When the elementary step MoI₄* → MoI₃* + I* on the Si termination of tetragonal MoSi₂(112) at 7.3 nm⁻² H precoverage (simulation cell of 1.24 nm² in the surface plane) is calculated with harmonic transition-state theory on rev-vdW-DF2 (remark: this method missed its lab check on clean surfaces' barriers; the surface itself rearranges; the layer rearranges into a higher form than its reference, and a lower one may exist; it may split as it lands; may be too fast, as any rise to the separated fragments isn't counted), the 200 °C forward rate constant, log10(k/s⁻¹) is 10.9, the 300 °C forward rate constant, log10(k/s⁻¹) is 11.2 and the 400 °C forward rate constant, log10(k/s⁻¹) is 11.4.

We ran PBEsol + non-self-consistent spin-orbit coupling on rescaled r2SCAN geometries on a freestanding 0.77 nm thick membrane with (0001) surface orientation, made of Al₃Ir (P6₃/mmc, No. 194) (6 atomic layers, Al termination top and bottom, bulk-truncated d12 = 1.32 Å to the mixed Al/Ir layer, 300 K, I ∥ [11-20]) (remark: not checked against measurements; run without spin, though it may be magnetic) and found that its ballistic Landauer conductance per width is 6.47 G₀/nm, its conductance per unit cross-section in the ballistic limit is 0.648 ×10¹⁵ S/m², its (G_bal/A)/(G_bal/A)_bulk is 2.43 and its (σ/τ)/(σ/τ)_bulk at equal constant τ is 2.04.

When wurtzite-type AlN with magnesium substituted on 8.33% and silicon on 8.33% of the cation sites (film orientation (0001), +1% biaxial strain, single quasi-random Al₄₀Mg₄Si₄N₄₈ supercell, lowest unconstrained path located for switching 48 formula units) is calculated with GGA-PBEsol (remark: not checked against measurements), the switching barrier Eb is 81.2 meV per formula unit.

When an O atom (bonded to 2 In and 1 Ga at 1.91 to 2.11 Å) in amorphous In-Ga-Zn-O (In:Ga:Zn = 4:1:1) (pristine, quenched model 5) is calculated with r2SCAN with semicore states (remark: such values missed their lab check; a learned potential made the glass), the ¹⁷O quadrupole coupling constant (C_Q) is 4.34 MHz.

We ran PBE0-D3(BJ)/SMD//B3LYP-D4 with 12 explicit outer waters on the acid dissociation [Mn(C₂H₇O₇P₂)(H₂O)₄]⁺ ⇌ [Mn(C₂H₆O₇P₂)(H₂O)₄] + H⁺ in water (ligand, in any protonation state: 1-hydroxyethane-1,1-diphosphonate) (remark: the same calculation in ωB97M-V/SMD missed its lab check; the method's mean absolute error on like measurements is 2.2 log units; a species often fell apart among outer waters) and found that its pKa value at 25 °C is 0.4.

We ran PW6B95-D3(BJ)//ωB97X-D3(BJ) on the exchange reaction SiCl(CH₂CH₃)(CH₃)₂(g) + Zn(C₂H₅)₂(g) → SiCl(CH₂CH₃)₂(CH₃)(g) + Zn(C₂H₅)(CH₃)(g) (remark: not checked against measurements) and found that its H(products) − H(reactants) at 298 K is -10.0 kJ/mol.

We ran DD-r2SCAN on interstitial N in monoclinic ZrO2 (P21/c) (net spin 1 μB at charge +2 and 0 μB at charge +1) (remark: such values missed their lab check) and found that its relaxation energy in charge state +2, from the equilibrium geometry of charge state +1 is 1.85 eV, its Huang–Rhys factor S for relaxation in charge state +2 from the geometry of charge state +1 is 46, its effective vibrational energy ħΩ of the charge +2 state along the +2/+1 configuration coordinate is 36 meV, its relaxation energy in charge state +1, from the equilibrium geometry of charge state +2 is 2.09 eV, its Huang–Rhys factor S for relaxation in charge state +1 from the geometry of charge state +2 is 34 and its effective vibrational energy ħΩ of the charge +1 state along the +2/+1 configuration coordinate is 59 meV.

We ran RPBE//rev-vdW-DF2 on RuCl₂(CO)₃ adsorbed on Ru(0001) already carrying 15.7 Zn adatoms per square nanometre (simulation cell of 1.02 nm² in the surface plane) (remark: the same calculation in rev-vdW-DF2 missed its lab check on clean surfaces; it may split as it lands) and found that its adsorption energy, with more negative values meaning stronger binding is -0.73 eV.

When an Al atom (in C2H6Al; bonded to 2 C, and to 2 O of the surface) of the adsorbed product of the step O-H* + AlMe3 → O-AlMe2* + CH4 on hydroxylated monoclinic HfO2(-111), with 2.3 terminal OH and 2.3 bridging OH per nm² (coverage 0.76 per nm²) is calculated with PBEsol ΔSCF on r2SCAN+rVV10 geometries (remark: its lab check passed, but had no case like this; its calibration, in a metal, may not carry over; the product may have lower forms), the Al 2p3/2 core-level binding energy (CLBE, from the surface's pre-adsorption vacuum level, aligned to one measured peak) is 77.96 eV.

We ran HSE06 on r2SCAN geometries on an O atom (bonded to 1 Ga and 2 Zn; 3.73 Å from the defect) at an O vacancy (charge 0; the missing O was bonded to 1 Ga and 3 Zn; nearest metals Zn at 1.5 Å, Zn at 1.6 Å, Zn at 1.9 Å, Ga at 1.9 Å and Zn at 3.7 Å) in amorphous oxide of Ga and Zn in the atomic ratio 1:1 (remark: such values missed their lab check; a learned potential made the glass) and found that its ¹⁷O quadrupole coupling constant (C_Q) is 6.05 MHz.

When the reaction BH2* → BH* + H* (decomposition of an adsorbed fragment; the group's H moves to a surface C atom that is two bonds from its site) at two neighbouring top atoms (C-BH2 and bare C) on otherwise H-covered diamond(111) (0.88 nm² cell) is calculated with transition-state theory on r2SCAN+rVV10 (remark: this method missed its lab check on barriers), the decadic logarithm of the unimolecular rate constant in s⁻¹ for barrier crossing at 700 °C is 8.0, the decadic logarithm of the unimolecular rate constant in s⁻¹ for barrier crossing at 900 °C is 8.8 and the decadic logarithm of the unimolecular rate constant in s⁻¹ for barrier crossing at 1100 °C is 9.4.

When Pd in solid solution in NbN (P-6m2, No. 187) (rich limits from the elemental reference phases or the onset of spontaneous vacancy formation, neglecting secondary compound phases) is calculated with optB86b-vdW on r2SCAN geometries (remark: not checked against measurements), the equilibrium interstitial diffusion activation energy Q in the Nb-rich limit, measured from its lowest-energy site is 9.10 eV and the equilibrium interstitial diffusion activation energy Q in the N-rich limit, measured from its lowest-energy site is 11.77 eV.